Relaxed structures from a DFT study of interstitial F at the perfect 60° dislocation in Si (Fd-3m)

They can include metastable forms and reference structures, such as a clean host or a free molecule. Learned potentials proposed many of the starting structures, and made any amorphous part.

The defect in the dipole's cell (FSi576, charge +1), relaxed in r2SCAN:
577
Lattice="18.2425 -18.9558 -1.0481 21.6862 18.9558 0.6063 0 0 15.3992" pbc="T T T"
Si 23.81 -0.396 -0.183
Si 25.95 0.449 -0.191
Si 17.616 -2.76 -0.062
Si 19.834 -16.199 0.011
Si 22.117 -15.402 0.023
Si 15.469 -3.597 0.006
Si 22.068 -3.564 -0.027
Si 24.263 -2.737 0.006
Si 15.492 -15.428 0.068
Si 15.639 -13.078 0.136
Si 22.275 -13.034 0.071
Si 24.548 -12.272 0.111
Si 17.844 -12.25 0.088
Si 17.885 -9.891 0.106
Si 24.588 -9.878 0.107
Si 20.095 -9.088 0.082
Si 13.496 -6.834 0.144
Si 20.035 -6.725 0.05
Si 26.829 -6.653 0.122
Si 15.636 -5.95 0.086
Si 22.244 -5.928 0.05
Si 29.085 -3.316 0.132
Si 11.298 -3.181 0.14
Si 13.538 -9.151 0.174
Si 26.844 -9.078 0.166
Si 29.082 -5.763 0.189
Si 11.339 -9.88 0.343
Si 10.893 -0.933 0.329
Si 31.546 -2.614 0.352
Si 9.127 -6.145 0.481
Si 38.821 -0.423 0.52
Si 32.252 -0.312 0.454
Si 34.526 0.407 0.522
Si 6.914 -6.787 0.603
Si 9.145 -3.859 0.585
Si 34.959 2.742 0.733
Si 4.999 -2.748 0.756
Si 30.797 3.845 0.899
Si 33.025 6.772 0.881
Si 5.443 -0.413 0.968
Si 7.715 0.31 1.037
Si 1.166 0.413 0.977
Si 30.81 6.13 1.002
Si 29.055 0.906 1.137
Si 8.404 2.62 1.132
Si 28.597 9.863 1.14
Si 28.643 3.155 1.333
Si 10.842 3.291 1.34
Si 10.841 5.745 1.294
Si 26.439 6.811 1.336
Si 13.086 9.064 1.313
Si 26.399 9.13 1.307
Si 24.308 13.064 1.349
Si 17.675 5.913 1.432
Si 24.295 5.936 1.395
Si 13.093 6.636 1.357
Si 19.887 6.709 1.431
Si 19.839 9.072 1.401
Si 15.345 9.86 1.374
Si 22.05 9.875 1.376
Si 22.102 12.234 1.396
Si 15.395 12.254 1.376
Si 17.674 13.019 1.414
Si 24.468 15.415 1.42
Si 15.618 2.727 1.493
Si 22.304 2.75 1.542
Si 17.826 3.548 1.514
Si 24.454 3.584 1.475
Si 17.879 15.385 1.488
Si 20.153 16.189 1.485
Si 13.97 -0.457 1.673
Si 20.53 -0.411 1.726
Si 27.185 -0.288 1.75
Si 16.108 0.39 1.661
Si 22.706 0.409 1.735
Si 18.765 -15.398 1.946
Si 18.737 -3.569 1.882
Si 25.532 -3.499 1.939
Si 14.368 -2.807 1.924
Si 20.917 -2.759 1.874
Si 16.53 -16.235 1.971
Si 18.931 -13.038 2.002
Si 21.169 -12.238 1.996
Si 21.215 -9.871 2.005
Si 16.791 -9.099 2.036
Si 23.453 -9.081 2.022
Si 16.73 -6.746 2.011
Si 23.41 -6.702 1.984
Si 18.912 -5.929 1.967
Si 25.643 -5.883 2.022
Si 12.36 -3.91 2.045
Si 27.776 -2.603 1.994
Si 14.577 -12.262 2.068
Si 14.608 -9.926 2.096
Si 27.971 -9.921 2.109
Si 30.227 -6.619 2.136
Si 12.432 -6.192 2.121
Si 32.518 -5.879 2.243
Si 10.235 -9.164 2.306
Si 32.645 -3.493 2.284
Si 34.999 -2.756 2.349
Si 31.174 0.713 2.269
Si 10.228 -6.865 2.366
Si 35.516 -0.427 2.442
Si 8.129 -2.953 2.545
Si 37.786 0.383 2.457
Si 5.868 -5.967 2.551
Si 5.945 -3.64 2.647
Si 33.959 3.616 2.674
Si 10.848 -0.9 2.773
Si 31.755 2.938 2.763
Si 34.057 5.946 2.776
Si 2.205 -0.4 2.901
Si 4.491 0.405 2.938
Si 8.572 -0.671 2.957
Si 4.96 2.742 2.995
Si 29.716 6.826 2.977
Si 29.697 9.129 3.037
Si 7.305 3.465 3.059
Si 7.421 5.856 3.092
Si 27.553 6.041 3.241
Si 9.708 6.599 3.196
Si 11.96 9.903 3.219
Si 25.312 9.929 3.226
Si 12.148 2.626 3.32
Si 14.285 5.88 3.304
Si 16.519 6.693 3.344
Si 23.189 6.726 3.318
Si 16.483 9.073 3.309
Si 23.139 9.08 3.294
Si 18.723 9.858 3.326
Si 18.779 12.226 3.337
Si 25.349 12.256 3.259
Si 21.021 13.027 3.332
Si 25.557 2.798 3.416
Si 14.393 3.496 3.382
Si 21.169 3.56 3.446
Si 27.649 3.714 3.368
Si 21.005 5.917 3.362
Si 21.212 15.386 3.398
Si 23.451 16.218 3.376
Si 12.687 0.307 3.502
Si 18.987 2.75 3.46
Si 17.213 -0.422 3.628
Si 19.375 0.403 3.62
Si 23.922 -0.388 3.679
Si 26.09 0.489 3.68
Si 22.098 -3.555 3.811
Si 17.617 -2.766 3.793
Si 24.314 -2.737 3.833
Si 19.83 -16.196 3.86
Si 15.472 -15.43 3.902
Si 22.111 -15.394 3.87
Si 22.273 -13.029 3.919
Si 17.841 -12.252 3.935
Si 20.097 -9.085 3.928
Si 20.041 -6.721 3.895
Si 15.633 -5.957 3.94
Si 22.253 -5.922 3.894
Si 15.474 -3.603 3.85
Si 11.22 -3.001 3.855
Si 15.632 -13.077 3.973
Si 24.546 -12.266 3.957
Si 17.885 -9.891 3.954
Si 24.589 -9.874 3.954
Si 26.845 -9.075 4.013
Si 13.507 -6.875 4.048
Si 26.833 -6.65 3.967
Si 29.084 -5.76 4.028
Si 29.078 -3.31 3.978
Si 13.54 -9.185 4.053
Si 11.335 -9.907 4.198
Si 31.507 -2.634 4.19
Si 32.068 -0.301 4.208
Si 9.136 -6.099 4.319
Si 34.413 0.412 4.327
Si 6.924 -6.76 4.445
Si 9.137 -3.8 4.411
Si 38.82 -0.43 4.367
Si 5.029 -2.75 4.621
Si 34.93 2.737 4.563
Si 33.014 6.741 4.738
Si 1.147 0.418 4.817
Si 30.802 3.781 4.772
Si 5.548 -0.425 4.858
Si 30.801 6.08 4.863
Si 7.889 0.289 4.975
Si 8.438 2.626 4.992
Si 28.6 9.887 4.985
Si 10.848 5.749 5.148
Si 26.427 6.849 5.132
Si 26.396 9.161 5.128
Si 10.858 3.299 5.199
Si 24.295 5.943 5.238
Si 13.097 6.638 5.209
Si 13.088 9.063 5.164
Si 15.344 9.862 5.225
Si 22.051 9.874 5.227
Si 22.104 12.234 5.247
Si 15.394 12.256 5.224
Si 24.314 13.059 5.21
Si 15.607 2.727 5.341
Si 28.718 2.975 5.325
Si 24.444 3.589 5.326
Si 17.672 5.909 5.283
Si 19.885 6.706 5.283
Si 19.839 9.07 5.252
Si 17.669 13.017 5.263
Si 17.843 15.382 5.314
Si 24.491 15.413 5.281
Si 20.129 16.186 5.324
Si 22.296 2.755 5.382
Si 17.822 3.542 5.364
Si 13.838 -0.502 5.495
Si 16.003 0.379 5.495
Si 22.703 0.413 5.543
Si 20.54 -0.412 5.552
Si 18.742 -3.573 5.726
Si 20.92 -2.76 5.707
Si 27.244 -0.316 5.678
Si 16.514 -16.231 5.811
Si 18.757 -15.402 5.793
Si 21.166 -12.242 5.846
Si 23.406 -6.707 5.832
Si 18.919 -5.931 5.814
Si 12.287 -3.741 5.808
Si 25.527 -3.51 5.79
Si 14.371 -2.811 5.763
Si 18.926 -13.042 5.851
Si 14.594 -12.276 5.923
Si 21.212 -9.874 5.854
Si 16.796 -9.097 5.886
Si 23.45 -9.086 5.87
Si 16.737 -6.743 5.86
Si 12.384 -6.066 5.937
Si 25.64 -5.891 5.869
Si 27.777 -2.635 5.854
Si 14.626 -9.951 5.955
Si 27.972 -9.916 5.957
Si 30.227 -6.612 5.979
Si 10.238 -9.147 6.145
Si 32.516 -5.868 6.09
Si 32.643 -3.477 6.126
Si 10.219 -6.845 6.205
Si 34.996 -2.751 6.191
Si 35.476 -0.416 6.246
Si 31.375 0.657 6.223
Si 37.765 0.387 6.284
Si 5.885 -5.962 6.407
Si 8.191 -2.952 6.42
Si 29.096 0.874 6.412
Si 5.989 -3.632 6.513
Si 34.004 3.624 6.535
Si 31.818 2.937 6.635
Si 34.073 5.95 6.631
Si 2.186 -0.396 6.724
Si 4.452 0.417 6.744
Si 4.96 2.748 6.834
Si 29.707 6.845 6.815
Si 8.774 -0.728 6.915
Si 7.305 3.48 6.899
Si 7.42 5.867 6.936
Si 29.7 9.145 6.877
Si 9.708 6.606 7.044
Si 27.575 3.882 7.136
Si 27.503 6.166 7.06
Si 23.144 9.082 7.145
Si 11.96 9.908 7.067
Si 25.329 9.905 7.086
Si 25.367 12.242 7.115
Si 12.151 2.594 7.179
Si 14.39 3.486 7.236
Si 14.281 5.871 7.156
Si 21.013 5.915 7.212
Si 16.516 6.687 7.194
Si 23.198 6.729 7.168
Si 16.481 9.067 7.156
Si 18.72 9.856 7.174
Si 18.776 12.223 7.183
Si 21.016 13.023 7.179
Si 21.204 15.382 7.229
Si 23.437 16.223 7.209
Si 18.991 2.749 7.309
Si 25.553 2.799 7.252
Si 21.175 3.555 7.298
Si 17.212 -0.418 7.442
Si 12.751 0.28 7.424
Si 19.387 0.402 7.449
Si 23.805 -0.397 7.51
Si 25.945 0.45 7.496
Si 17.615 -2.761 7.634
Si 19.834 -16.199 7.705
Si 22.117 -15.402 7.719
Si 20.034 -6.726 7.745
Si 22.242 -5.929 7.74
Si 15.468 -3.598 7.704
Si 22.066 -3.566 7.65
Si 24.261 -2.74 7.653
Si 15.491 -15.429 7.765
Si 15.638 -13.079 7.833
Si 22.275 -13.034 7.768
Si 17.843 -12.25 7.786
Si 24.548 -12.272 7.808
Si 17.884 -9.892 7.804
Si 24.588 -9.878 7.805
Si 20.094 -9.089 7.778
Si 13.495 -6.835 7.843
Si 26.83 -6.654 7.814
Si 15.635 -5.951 7.784
Si 29.083 -3.313 7.84
Si 11.298 -3.181 7.841
Si 13.537 -9.153 7.873
Si 26.844 -9.078 7.863
Si 29.083 -5.762 7.876
Si 11.337 -9.883 8.041
Si 10.894 -0.933 8.03
Si 31.545 -2.613 8.054
Si 32.249 -0.311 8.143
Si 9.127 -6.145 8.181
Si 38.822 -0.423 8.202
Si 34.525 0.406 8.214
Si 6.914 -6.787 8.303
Si 9.145 -3.859 8.287
Si 34.957 2.741 8.429
Si 4.999 -2.748 8.454
Si 30.792 3.837 8.594
Si 33.022 6.767 8.578
Si 5.443 -0.412 8.666
Si 7.716 0.31 8.736
Si 1.167 0.413 8.668
Si 30.807 6.124 8.701
Si 8.404 2.619 8.831
Si 28.597 9.863 8.84
Si 29.045 0.891 8.862
Si 28.639 3.144 9.041
Si 10.842 3.29 9.04
Si 10.841 5.744 8.993
Si 26.438 6.812 9.036
Si 13.087 9.062 9.01
Si 26.399 9.131 9.007
Si 24.308 13.064 9.047
Si 17.676 5.913 9.13
Si 24.294 5.936 9.094
Si 13.093 6.635 9.058
Si 19.887 6.709 9.129
Si 19.839 9.071 9.098
Si 15.345 9.859 9.071
Si 22.05 9.875 9.075
Si 22.102 12.234 9.093
Si 15.396 12.253 9.065
Si 17.674 13.019 9.111
Si 17.877 15.386 9.14
Si 24.468 15.415 9.115
Si 15.619 2.727 9.193
Si 22.302 2.75 9.24
Si 17.826 3.547 9.212
Si 24.452 3.584 9.172
Si 20.153 16.189 9.165
Si 13.972 -0.457 9.372
Si 20.525 -0.412 9.422
Si 16.109 0.389 9.36
Si 22.7 0.408 9.428
Si 27.151 -0.278 9.452
Si 18.772 -15.397 9.642
Si 18.739 -3.569 9.576
Si 25.44 -3.523 9.607
Si 14.371 -2.808 9.624
Si 20.919 -2.76 9.56
Si 27.647 -2.619 9.619
Si 16.539 -16.23 9.665
Si 18.932 -13.038 9.7
Si 21.169 -12.241 9.694
Si 21.21 -9.875 9.703
Si 16.792 -9.098 9.735
Si 23.445 -9.09 9.718
Si 16.73 -6.746 9.71
Si 23.391 -6.714 9.678
Si 18.912 -5.929 9.664
Si 25.62 -5.901 9.706
Si 12.362 -3.91 9.745
Si 14.577 -12.261 9.766
Si 14.608 -9.925 9.794
Si 27.97 -9.922 9.806
Si 30.226 -6.616 9.819
Si 12.433 -6.192 9.821
Si 32.531 -5.893 9.948
Si 32.747 -3.513 9.915
Si 10.235 -9.166 10.005
Si 35.076 -2.751 10.033
Si 31.189 0.711 9.966
Si 10.228 -6.866 10.066
Si 35.548 -0.413 10.125
Si 37.811 0.388 10.147
Si 8.128 -2.952 10.246
Si 5.867 -5.966 10.251
Si 5.943 -3.639 10.347
Si 33.961 3.618 10.371
Si 10.848 -0.9 10.474
Si 31.753 2.942 10.464
Si 34.056 5.947 10.474
Si 2.203 -0.399 10.596
Si 4.489 0.404 10.635
Si 8.571 -0.67 10.657
Si 4.959 2.742 10.692
Si 29.715 6.824 10.676
Si 29.697 9.127 10.736
Si 7.304 3.464 10.758
Si 7.42 5.856 10.79
Si 27.55 6.042 10.942
Si 9.709 6.598 10.895
Si 11.962 9.902 10.918
Si 25.31 9.931 10.926
Si 12.149 2.625 11.02
Si 14.285 5.879 11.003
Si 16.52 6.691 11.043
Si 23.189 6.727 11.018
Si 16.485 9.071 11.006
Si 23.138 9.081 10.994
Si 18.724 9.857 11.024
Si 18.783 12.225 11.032
Si 25.348 12.258 10.959
Si 21.023 13.027 11.029
Si 25.551 2.803 11.116
Si 14.394 3.495 11.082
Si 21.169 3.559 11.145
Si 27.645 3.716 11.069
Si 21.005 5.917 11.061
Si 21.209 15.386 11.086
Si 23.449 16.219 11.07
Si 12.688 0.306 11.201
Si 18.987 2.749 11.159
Si 17.214 -0.423 11.328
Si 19.376 0.402 11.32
Si 23.901 -0.388 11.378
Si 26.065 0.492 11.382
Si 15.479 -3.603 11.55
Si 22.075 -3.558 11.51
Si 17.624 -2.766 11.493
Si 24.281 -2.738 11.529
Si 19.831 -16.197 11.559
Si 15.505 -15.407 11.601
Si 22.111 -15.397 11.57
Si 22.269 -13.033 11.618
Si 17.851 -12.243 11.634
Si 20.098 -9.084 11.628
Si 20.037 -6.721 11.594
Si 15.635 -5.958 11.64
Si 22.248 -5.924 11.593
Si 28.598 -3.469 11.649
Si 11.221 -3.001 11.554
Si 15.644 -13.059 11.672
Si 24.541 -12.275 11.656
Si 17.888 -9.886 11.653
Si 24.575 -9.887 11.654
Si 26.828 -9.1 11.712
Si 13.508 -6.875 11.748
Si 26.78 -6.684 11.664
Si 29.04 -5.834 11.722
Si 13.541 -9.185 11.753
F 30.223 -2.646 11.777
Si 11.335 -9.907 11.897
Si 32.044 -2.508 11.902
Si 32.223 -0.168 11.914
Si 9.136 -6.099 12.018
Si 34.526 0.478 12.031
Si 6.923 -6.76 12.145
Si 9.136 -3.8 12.11
Si 38.827 -0.429 12.066
Si 5.024 -2.749 12.321
Si 34.97 2.789 12.266
Si 33.014 6.741 12.438
Si 1.151 0.418 12.517
Si 30.798 3.782 12.474
Si 5.544 -0.424 12.558
Si 30.8 6.081 12.563
Si 7.886 0.289 12.674
Si 8.437 2.626 12.692
Si 28.6 9.888 12.684
Si 10.847 5.749 12.848
Si 26.425 6.852 12.831
Si 26.395 9.163 12.827
Si 10.857 3.298 12.898
Si 24.294 5.944 12.939
Si 13.097 6.637 12.909
Si 13.09 9.064 12.863
Si 15.348 9.855 12.925
Si 22.051 9.875 12.927
Si 15.408 12.247 12.924
Si 22.104 12.236 12.947
Si 24.314 13.061 12.91
Si 15.608 2.726 13.041
Si 28.715 2.971 13.022
Si 24.441 3.59 13.029
Si 17.673 5.909 12.983
Si 19.886 6.706 12.983
Si 19.839 9.071 12.951
Si 17.681 13.012 12.963
Si 17.874 15.375 13.015
Si 24.483 15.415 12.981
Si 20.149 16.185 13.024
Si 22.294 2.756 13.083
Si 17.823 3.541 13.064
Si 13.84 -0.502 13.195
Si 16.005 0.378 13.196
Si 22.699 0.413 13.25
Si 20.537 -0.412 13.256
Si 18.744 -3.572 13.432
Si 20.923 -2.76 13.419
Si 27.226 -0.307 13.371
Si 16.523 -16.225 13.515
Si 18.764 -15.4 13.496
Si 21.166 -12.244 13.548
Si 23.391 -6.716 13.536
Si 18.921 -5.93 13.517
Si 12.289 -3.741 13.507
Si 25.439 -3.527 13.511
Si 14.373 -2.811 13.462
Si 18.927 -13.04 13.552
Si 14.597 -12.273 13.624
Si 21.207 -9.876 13.556
Si 16.798 -9.095 13.587
Si 23.444 -9.093 13.573
Si 16.739 -6.742 13.561
Si 12.384 -6.066 13.637
Si 25.621 -5.904 13.58
Si 27.653 -2.642 13.618
Si 14.627 -9.949 13.655
Si 27.97 -9.916 13.659
Si 30.222 -6.607 13.691
Si 10.239 -9.148 13.845
Si 32.528 -5.879 13.785
Si 10.22 -6.845 13.905
Si 32.752 -3.495 13.901
Si 35.075 -2.746 13.911
Si 31.394 0.665 13.937
Si 35.508 -0.402 13.964
Si 37.789 0.392 13.993
Si 5.884 -5.961 14.107
Si 8.189 -2.952 14.119
Si 29.104 0.862 14.086
Si 5.987 -3.631 14.212
Si 34.009 3.632 14.24
Si 31.82 2.948 14.338
Si 34.075 5.956 14.333
Si 2.182 -0.395 14.429
Si 4.449 0.416 14.446
Si 4.958 2.748 14.535
Si 29.707 6.846 14.515
Si 8.773 -0.728 14.614
Si 7.304 3.479 14.599
Si 7.419 5.866 14.637
Si 29.7 9.146 14.576
Si 9.708 6.605 14.744
Si 27.573 3.884 14.832
Si 27.503 6.167 14.757
Si 23.144 9.083 14.845
Si 11.961 9.908 14.766
Si 25.328 9.907 14.786
Si 25.366 12.244 14.815
Si 12.151 2.594 14.879
Si 14.39 3.485 14.935
Si 14.282 5.871 14.856
Si 21.013 5.916 14.913
Si 16.516 6.686 14.894
Si 23.198 6.73 14.869
Si 16.483 9.066 14.859
Si 18.721 9.855 14.875
Si 18.78 12.222 14.888
Si 21.019 13.024 14.881
Si 21.202 15.383 14.941
Si 23.435 16.223 14.915
Si 18.991 2.749 15.01
Si 25.554 2.798 14.954
Si 21.175 3.556 15
Si 17.213 -0.418 15.144
Si 12.75 0.28 15.123
Si 19.388 0.402 15.153
